BiIn2O8Ru (Cmmm), Ru-99 Moessbauer spectrometry / r2SCAN / chemical isomer shift of Ru relative to ruthenium metal: 0.11 mm/s / Ru Mössbauer quadrupole coupling constant e²qQ: -1.45 mm/s / Vzz at the Ru nucleus: -18.7 ×10²¹ V/m² / EFG asymmetry (Ru): 0.38
AlPtRuSc (F-43m), Ru-99 Moessbauer spectrometry / r2SCAN / chemical isomer shift of Ru relative to ruthenium metal: -0.51 mm/s / Ru Mössbauer quadrupole coupling constant e²qQ: 0.00 mm/s
RhRuVZn (F-43m), Ru-99 Moessbauer spectrometry / r2SCAN / chemical isomer shift of Ru relative to ruthenium metal: -0.27 mm/s / Ru Mössbauer quadrupole coupling constant e²qQ: 0.00 mm/s
CoIrRu (Imm2), Ru-99 Moessbauer spectrometry / r2SCAN / chemical isomer shift of Ru relative to ruthenium metal: -0.04 mm/s / Ru Mössbauer quadrupole coupling constant e²qQ: -0.10 mm/s / Vzz at the Ru nucleus: -1.32 ×10²¹ V/m² / EFG asymmetry (Ru): 0.24
NRuV2 (P63/mmc), Ru-99 Moessbauer spectrometry / r2SCAN / chemical isomer shift of Ru relative to ruthenium metal: 0.02 mm/s / Ru Mössbauer quadrupole coupling constant e²qQ: -0.39 mm/s / Vzz at the Ru nucleus: -4.99 ×10²¹ V/m² / EFG asymmetry (Ru): 0.00
Ru2TaGe (I4/mmm), 99Ru Mössbauer spectrum / r2SCAN / chemical isomer shift of Ru relative to ruthenium metal: -0.40 mm/s / Ru Mössbauer quadrupole coupling constant e²qQ: 0.26 mm/s / Vzz at the Ru nucleus: 3.40 ×10²¹ V/m² / EFG asymmetry (Ru): 0.00
C7H7Cl5Ru (P-1), 99Ru Mössbauer spectrum / r2SCAN+rVV10 / chemical isomer shift of Ru relative to ruthenium metal: -0.65 mm/s / Ru Mössbauer quadrupole coupling constant e²qQ: 0.67 mm/s / Vzz at the Ru nucleus: 8.62 ×10²¹ V/m² / EFG asymmetry (Ru): 0.98
Ga2RhRuY (I-4m2), Ru-99 Moessbauer spectrometry / r2SCAN / chemical isomer shift of Ru relative to ruthenium metal: -0.41 mm/s / Ru Mössbauer quadrupole coupling constant e²qQ: 0.54 mm/s / Vzz at the Ru nucleus: 6.99 ×10²¹ V/m² / EFG asymmetry (Ru): 0.00
CuGa4RuSc2 (Amm2), Ru-99 Moessbauer spectrometry / r2SCAN / chemical isomer shift of Ru relative to ruthenium metal: -0.29 mm/s / Ru Mössbauer quadrupole coupling constant e²qQ: -0.20 mm/s / Vzz at the Ru nucleus: -2.58 ×10²¹ V/m² / EFG asymmetry (Ru): 0.41
FeRu4Ir4 (I4/mmm), 99Ru Mössbauer spectrum / r2SCAN / chemical isomer shift of Ru relative to ruthenium metal: -0.06 mm/s / Ru Mössbauer quadrupole coupling constant e²qQ: 0.15 mm/s / Vzz at the Ru nucleus: 1.90 ×10²¹ V/m² / EFG asymmetry (Ru): 0.11
Ga2RuSr2 (C2/m), Ru-99 Moessbauer spectrometry / r2SCAN / chemical isomer shift of Ru relative to ruthenium metal: -0.35 mm/s / Ru Mössbauer quadrupole coupling constant e²qQ: -0.24 mm/s / Vzz at the Ru nucleus: -3.06 ×10²¹ V/m² / EFG asymmetry (Ru): 0.06
PtRuSb6 (C2/m), Ru-99 Moessbauer spectrometry / r2SCAN+rVV10 / chemical isomer shift of Ru relative to ruthenium metal: -0.47 mm/s / Ru Mössbauer quadrupole coupling constant e²qQ: -0.14 mm/s / Vzz at the Ru nucleus: -1.75 ×10²¹ V/m² / EFG asymmetry (Ru): 0.26